| Compound | Symmetry | System | Functional | Remark | Result |
|---|---|---|---|---|---|
| GaP (gallium(III) phosphide) | F$\bar{4}$3m, No. 216 | anti-phase boundary on the (110) plane, offset in-plane from the ideal structure, free-electron density n$_{e}$ = 2×10²⁰/cm³ | r2SCAN | - | excess volume per unit fault area, ΔV/A 0.02 Å |
| AlN | F-43m | extrinsic stacking fault on (111) | r2SCAN | - | excess volume per unit fault area, ΔV/A -0.044 Å; change in electron potential energy across the fault in the direction of the cation face 0.498 eV |
| GaSb (gallium(III) antimonide) | F$\bar{4}$3m, No. 216 | anti-phase boundary on the (110) plane, electron concentration 10×10²⁰ cm⁻³ | r2SCAN | - | excess volume per unit fault area, ΔV/A 0.03 Å |
| BeO (beryllia) | P6$_{3}$mc, No. 186 | (10$\bar{1}$0) IDB*, ε$_{zz}$ = +3% (z ∥ plane normal), enthalpy at the corresponding fixed σ$_{zz}$ | r2SCAN | - | excess volume per unit fault area, ΔV/A 0.031 Å |
| SiC (carborundum) | P6$_{3}$mc, No. 186 | (4,2) stacking fault on (0001), polytype 4H (Ramsdell), Zhdanov stacking sequence running towards the Si face | r2SCAN | - | excess volume per unit fault area, ΔV/A -0.008 Å; change in electron potential energy across the fault in the direction of the cation face -0.128 eV |
| TiAl (titanium monoaluminide) | P4/mmm, No. 123 | superlattice extrinsic stacking fault (SESF) on (111), formed by 1/6[11$\bar{2}$] slip on both of two consecutive planes | r2SCAN | rough | excess volume per unit fault area, ΔV/A -0.02 Å |
| Cd (cadmium metal) | P6$_{3}$/mmc, No. 194 | (0001) ESF | r2SCAN | rough | excess volume per unit fault area, ΔV/A 0.15 Å |
| CdTe (cadmium(II) telluride) | F$\bar{4}$3m, No. 216 | intrinsic SF on (111), normal strain of −3% across the plane (negative = compressive), σ$_{⊥}$ held at the resulting value and its work included | r2SCAN | - | excess volume per unit fault area, ΔV/A 0.029 Å; change in electron potential energy across the fault in the direction of the cation face 0.019 eV |
| Al3Sc | Pm-3m | superlattice extrinsic stacking fault on (111), with a shift of 1/3[-1-12] on each of two neighbouring planes | r2SCAN | rough | excess volume per unit fault area, ΔV/A -0.10 Å |
| TaSi$_{2}$ (tantalum disilicide) | P6$_{2}$22, No. 180 | stacking fault with (0001) as the fault plane, one half-crystal displaced by 1/6[2$\bar{1}$$\bar{1}$0] relative to the other | r2SCAN | rough | excess volume per unit fault area, ΔV/A 0.12 Å |
| AlSb (aluminium antimonide) | F$\bar{4}$3m, No. 216 | coherent twin interface on the (111) plane, twinned by rotation, not reflection, normal strain −3%, stress held constant and its work counted | r2SCAN | - | excess volume per unit fault area, ΔV/A 0.022 Å; change in electron potential energy across the fault in the direction of the cation face 0.006 eV |
| Ru (ruthenium metal) | P6$_{3}$/mmc, No. 194 | deformation-type intrinsic stacking fault (I2) on (0001), in-plane biaxial strain of −2% (negative = compressive) | r2SCAN | rough | excess volume per unit fault area, ΔV/A 0.07 Å |